tetragonal Ca5Au4Mg (P4/mmm) was studied in OFR2, where its calculated band gap equals 0.00 eV.

Within r2SCAN, trigonal Mg2Y3Sn (P-3m1) is found to have a volume of 26.7 Å³/atom.

Within r2SCAN, monoclinic Sr2Au2InGa5 (C2) is found to have a volume of 21.9 Å³/atom.

Within PBEsol, hexagonal NbFeAs (P-62m) (remark: not the ground state) is found to have an energy of formation of -0.50 eV/atom.

Within r2SCAN, orthorhombic PdAgCuO4 (Imma) ((001) in-plane biaxial strain of +1%) is found to have a density of states within about 0.4 eV of the Fermi level of 0.447 states/eV per atom, an energy relative to the unstrained cell of 0.829 meV/atom and a mean in-plane stress, positive in tension of 1.283 GPa.

monoclinic Ge2PN3 (P2_1) was studied in LDA, where its calculated smallest direct gap equals 1.348 eV.

orthorhombic Rh3AgCu2Al2 (Pmmm) was studied in HSE06, where its volume equals 13.4 Å³/atom.

Within MACE-MPA-0 (machine-learned potential), rhombohedral Fe3CoSi4 (R3) is found to have a volume of 10.7 Å³/atom.

cubic Rb2UBr6 (Fm-3m) ((001) in-plane biaxial strain of +4.5%, no out-of-plane cell relaxation) was studied in v2-sregTM, where its net moment equals 0.22 μB/atom.

tetragonal Rb4NaAgLi2Te4 (I-42m) was studied in TPSSh, where its volume equals 34.3 Å³/atom.

LaHf (Pm-3m) was studied in HSEsol (remark: doubtful), where its density of states within about 0.2 eV of the Fermi level equals 0.766 states/eV per atom and its mean Fermi velocity equals 4.079 10⁵ m/s.

triclinic CuV2O6 (copper(II) metavanadate) (P-1) (-2% [001] uniaxial strain) was studied in r2SCAN, where its volume equals 12.1 Å³/atom.